DFT results

With HSE06, we obtain for a single arsenic vacancy near the interface of fully strained In0.5Ga0.5As on (001)-oriented InP (In0.5Ga0.5As side of interface 2, d = 9.6 Å, NN = 2 Ga + 2 In) (remark: one site in one model; a metastable level; this method missed its lab check) a transition level above valence band of In0.5Ga0.5As (+3/+2) of 0.02 eV, a transition level below conduction band of In0.5Ga0.5As (+3/+2) of 0.49 eV, a transition level above valence band of InP (+3/+2) of 0.49 eV and a transition level below conduction band of InP (+3/+2) of 0.83 eV.

Calculations on a Ga vacancy near the interface of Al2O3 on As-terminated In0.5Ga0.5As(001) (5.4 Å into the In0.5Ga0.5As from interface 1, the upper As-terminated (001) face of In0.5Ga0.5As against Al2O3, at a site bonded to 4 As) with HSE06 (remark: one site in one model; one charge is only metastable; not converged with the cell's size; this method missed its lab check) yield a transition level above valence band of In0.5Ga0.5As (-1/-2) of 0.60 eV, a transition level below conduction band of In0.5Ga0.5As (-1/-2) of -0.08 eV, a transition level above valence band of amorphous Al2O3 (-1/-2) of 4.67 eV and a transition level below conduction band of amorphous Al2O3 (-1/-2) of 0.77 eV.